Computed values

We ran DFT-r2SCAN on Pd₃CuNa₄O₈ (space group C2/m, #12) and found that its nearest neighbours (Cu–O) is 1.97 Å, its nearest neighbours (Pd–O) is 2.01 Å and its nearest neighbours (Na–O) is 2.24 Å.
When GaCo₅Y₁₂ (space group Immm, #71) is calculated with DFT-r2SCAN, the nearest neighbours (Co–Co) is 2.15 Å, the nearest neighbours (Y–Co) is 2.80 Å and the nearest neighbours (Y–Ga) is 3.32 Å.
We ran DFT-r2SCAN on IrNi₂Mg (space group Cmmm, #65) and found that its nearest neighbours (Mg–Ni) is 2.59 Å and its nearest neighbours (Ni–Ir) is 2.59 Å.
When Zr2Al (space group Cmcm) is calculated with DFT-r2SCAN, the nearest neighbours (Zr–Al) is 2.98 Å.
We ran DFT-r2SCAN on Pm₃Nd₂PrN₆ (space group C2/m, #12) and found that its nearest neighbours (Pm–N) is 2.54 Å, its nearest neighbours (Nd–N) is 2.57 Å and its nearest neighbours (Pr–N) is 2.59 Å.
When C₁₀H₁₂N₄O₂SZn (space group P-1, #2) is calculated with r2SCAN+rVV10, the nearest neighbours (N–H) is 1.02 Å, the nearest neighbours (C–H) is 1.08 Å, the nearest neighbours (C–O) is 1.26 Å, the nearest neighbours (C–N) is 1.30 Å, the nearest neighbours (N–N) is 1.34 Å and the nearest neighbours (C–S) is 1.73 Å.
When Zn₈MgSc₃ (space group P3m1, #156) is calculated with DFT-r2SCAN, the nearest neighbours (Zn–Zn) is 2.53 Å, the nearest neighbours (Sc–Zn) is 2.98 Å and the nearest neighbours (Mg–Zn) is 3.04 Å.
When IrFeZr₂ (space group Fm-3m, #225) is calculated with DFT-r2SCAN, the nearest neighbours (Zr–Fe) is 2.82 Å and the nearest neighbours (Zr–Ir) is 2.82 Å.
We ran DFT-r2SCAN on Cu3In2(PO4)4 (space group P21/c) and found that its nearest neighbours (P–O) is 1.51 Å, its nearest neighbours (Cu–O) is 1.87 Å and its nearest neighbours (In–O) is 2.08 Å.
We ran DFT-r2SCAN on ordered Sr₀.₅Ca₀.₅Rh₂ (space group F-43m, #216) and found that its nearest neighbours (Rh–Rh) is 2.68 Å, its nearest neighbours (Ca–Rh) is 3.15 Å and its nearest neighbours (Sr–Rh) is 3.15 Å.
We ran r2SCAN+rVV10 on Rb2CdI2Cl2 (space group Ama2) and found that its nearest neighbours (Cd–Cl) is 2.48 Å, its nearest neighbours (Cd–I) is 2.78 Å and its nearest neighbours (Rb–Cl) is 3.21 Å.
We ran DFT-r2SCAN on RuBi₂O₅ (space group P2₁/c, #14) and found that its nearest neighbours (Ru–O) is 1.92 Å and its nearest neighbours (Bi–O) is 2.14 Å.
We ran DFT-r2SCAN on Al₂Pt₃PdLa₂ (space group P3m1, #156) and found that its nearest neighbours (Pt–Al) is 2.58 Å, its nearest neighbours (Pd–Al) is 2.63 Å and its nearest neighbours (La–Pt) is 3.09 Å.
When PuMgTlCl₆ (space group P-31c, #163) is calculated with r2SCAN+rVV10, the nearest neighbours (Mg–Cl) is 2.51 Å, the nearest neighbours (Pu–Cl) is 2.73 Å and the nearest neighbours (Tl–Cl) is 3.15 Å.
We ran r2SCAN+rVV10 on In₂BaSe₄ (space group I422, #97) and found that its nearest neighbours (In–Se) is 2.61 Å and its nearest neighbours (Ba–Se) is 3.41 Å.
We ran DFT-r2SCAN on CsSnBO3 (space group P213) and found that its nearest neighbours (B–O) is 1.38 Å, its nearest neighbours (Sn–O) is 2.08 Å and its nearest neighbours (Cs–O) is 3.07 Å.
We ran DFT-r2SCAN on CdIrRbH₆ (space group P312, #149) and found that its nearest neighbours (Ir–H) is 1.66 Å, its nearest neighbours (Cd–H) is 2.16 Å and its nearest neighbours (Rb–H) is 2.68 Å.
We ran DFT-r2SCAN on Ag₇La₃Si₄ (space group C2/m, #12) and found that its nearest neighbours (Ag–Si) is 2.61 Å and its nearest neighbours (La–Si) is 3.15 Å.
When C₁₄H₁₂N₂O₄S (space group P2₁, #4) is calculated with r2SCAN+rVV10, the nearest neighbours (C–H) is 1.08 Å, the nearest neighbours (O–N) is 1.22 Å, the nearest neighbours (C–C) is 1.38 Å, the nearest neighbours (O–S) is 1.44 Å and the nearest neighbours (C–N) is 1.46 Å.
We ran DFT-r2SCAN on Pt₆Ba₂BAs (space group R-3m, #166) and found that its nearest neighbours (Pt–B) is 2.21 Å, its nearest neighbours (Pt–As) is 2.54 Å and its nearest neighbours (Ba–Pt) is 3.36 Å.
When Cd₂SbCl (space group I-42d, #122) is calculated with r2SCAN+rVV10, the nearest neighbours (Cd–Sb) is 2.72 Å and the nearest neighbours (Cd–Cl) is 2.79 Å.
When Ag2NpO4 (space group C2/m) is calculated with DFT-r2SCAN, the nearest neighbours (Np–O) is 1.92 Å and the nearest neighbours (Ag–O) is 2.12 Å.
We ran DFT-r2SCAN on Ga₂Zn₃ (space group R-3m, #166) and found that its nearest neighbours (Zn–Zn) is 2.72 Å and its nearest neighbours (Ga–Ga) is 2.77 Å.
We ran DFT-r2SCAN on V₄Ta₂C₃P₃ (space group C2/c, #15) and found that its nearest neighbours (V–C) is 2.07 Å, its nearest neighbours (Ta–C) is 2.14 Å and its nearest neighbours (V–P) is 2.44 Å.
When Y3Mg2AgAu3 (space group Amm2) is calculated with DFT-r2SCAN, the nearest neighbours (Mg–Au) is 2.70 Å, the nearest neighbours (Ag–Au) is 2.89 Å and the nearest neighbours (Y–Au) is 3.06 Å.
When C₁₅H₁₂Au₂Cl₆N₄ (space group P-1, #2) is calculated with r2SCAN+rVV10, the nearest neighbours (C–H) is 1.08 Å, the nearest neighbours (C–N) is 1.33 Å, the nearest neighbours (N–N) is 1.36 Å, the nearest neighbours (C–C) is 1.38 Å, the nearest neighbours (Au–N) is 2.04 Å and the nearest neighbours (Au–Cl) is 2.27 Å.
We ran r2SCAN+rVV10 on CeLiRbCl₆ (space group P-31c, #163) and found that its nearest neighbours (Li–Cl) is 2.57 Å, its nearest neighbours (Ce–Cl) is 2.63 Å and its nearest neighbours (Rb–Cl) is 3.23 Å.
When CaCuCo2F8 (space group Cmmm) is calculated with r2SCAN+U, the nearest neighbours (Cu–F) is 1.95 Å, the nearest neighbours (Co–F) is 2.02 Å and the nearest neighbours (Ca–F) is 2.23 Å.
We ran DFT-r2SCAN on WTa₃Zr₂ (space group R-3m, #166) and found that its nearest neighbours (Ta–W) is 2.70 Å and its nearest neighbours (Zr–Ta) is 3.14 Å.
We ran DFT-r2SCAN on TiMg₂O₄ (space group C2, #5) and found that its nearest neighbours (Ti–O) is 1.88 Å and its nearest neighbours (Mg–O) is 1.96 Å.
When Mn3Ni (space group P63/mmc) is calculated with DFT-r2SCAN, the nearest neighbours (Mn–Mn) is 2.57 Å and the nearest neighbours (Mn–Ni) is 2.62 Å.
When Al₂Ta₃Si₄ (space group C2, #5) is calculated with DFT-r2SCAN, the nearest neighbours (Al–Si) is 2.60 Å and the nearest neighbours (Ta–Si) is 2.61 Å.